Calculated properties

crystal & space group & case & theory & result \\
\hline
Co3Ta2Te10 & C2/m & - & r2SCAN+rVV10 & density 7.93 g/cm³; energy above the convex hull of competing phases 31 meV per atom; cohesion energy 4.04 eV per atom; density of states at the Fermi level 0.33 per eV per atom \\
CaHfN2 & R-3m & (10-14) surface & DFT (r2SCAN) & ΔE_ads of undissociated NH3 at the r²SCAN level -0.60 eV \\
(100) double perovskite Sr2CaMoO6 surface & - & - & r2SCAN+rVV10 & specific surface energy 1.25 J/m^2 \\
Ba2AlSbS5 & Pnma & - & DD-r2SCANH with spin-orbit coupling & difference between the lowest direct and fundamental band gaps (E_dir − Eg) in DD-r2SCANH 0.24 eV \\
ordered Zn2In1.5Ga1.5As3Te2 & P1 & - & r2SCAN+rVV10 & bulk elastic modulus 59 GPa \\
Sn5O6 & Cc & - & DFT (r2SCAN) & average volume per atom 18.7 A^3/atom \\
ordered BeSiSb0.25As1.75 & P1 & - & hybrid DFT (HSE06) & enthalpy of formation -0.23 eV per atom \\
alpha-zinc pyrovanadate & - & - & hybrid DFT (HSE06) & theoretical band gap Eg 3.95 eV \\